DFT results

Q: What does rev-vdW-DF2 give for SnCdO₂ (Aem2)?
A: The calculated Eg is 1.0 eV.

Q: What does PW91 give for HfZrCN (P2₁/m)?
A: The atomic volume is 12 Å3/atom.

Task: estimate the DFT (PBE) result for Zn₃GeO₄ (R3m) (remark: doubtful: the gap is so narrow that the bands may be inverted).
Answer: conduction-band effective mass 0.16 mₑ

Task: estimate the HSE06@PBE result for CaZrO₂I₂ (P4mm) (2 GPa).
Answer: calculated Eg 2.2 eV

Q: What does DFT (PBEsol) give for ordered Sn₀.₂₅Si₀.₇₅ (R3m) (remark: without LO-TO splitting)?
A: The highest Γ-point phonon frequency is 465 1/cm.

Task: estimate the PET-OMat-S (machine-learned potential) result for CoPdSi₂ (P2₁).
Answer: modulus of rigidity (Hill average) 52.76 GPa, aggregate Young's modulus Y (VRH) 144.4 GPa, Poisson's ratio νH in the Hill approximation 0.368, speed of sound (longitudinal, polycrystalline) 5.883 km/s, polycrystalline shear wave velocity 2.687 km/s and Debye temperature ΘD from the average sound velocity 387.6 K

Q: What does PBE+U give for MgAg₅VO₆ (P3̄1c)?
A: The a-axis length is 5.611 Å and the c-axis lattice parameter is 12.53 Å.

Q: What does HSE06@PBE give for BiAlO₃ (R3m) (7.5 GPa)?
A: The calculated Eg is 3.8 eV.

Q: What does GLLB-SC give for GeSi₂O₆ (C222) (remark: doubtful)?
A: The harmonic average of the effective mass of holes over crystal directions is 4.068 mₑ.

Q: What does DFT (PBE) give for ordered Hf₀.₇₅Zr₀.₂₅Se₂ (I4̄2m)?
A: The calculated Eg is 0.6 eV.

Task: estimate the PET-OMat-S (machine-learned potential) result for ordered Al₀.₇₅Ga₀.₂₅N (Pm3̄m) (3 GPa).
Answer: lowest zone-center optical phonon frequency (negative if imaginary) 213.1 1/cm

Q: What does PET-MAD-S 1.6 (machine-learned potential) give for HfZrNbN3 (P3m1) (+1.2% biaxial strain in the (10-10) plane)?
A: The atomic volume is 12 Å3/atom.

Task: estimate the DFT (PBE) result for CoNiGeSi (P2₁) (uniaxial strain ∥ [100]: +2.4%).
Answer: d_max from Co to its first coordination shell 2.903 Å and ⟨ε⊥⟩ -0.795 %

Task: estimate the PET-OMat-S (machine-learned potential) result for Si₇C (P4̄3m) (biaxially strained by -1.6% in the (111) plane).
Answer: E_strain 6.711 meV/atom and average in-plane stress (tensile positive) -3.871 GPa

Task: estimate the PBE0@PBE result for AlBN₂ (P3m1) (uniaxial strain ∥ [0001]: +2.4%).
Answer: calculated Eg 5.9 eV

Task: estimate the PET-OMat-S (machine-learned potential) result for Na₄CrPtF₁₂ (R3̄m).
Answer: atomic volume 14 Å3/atom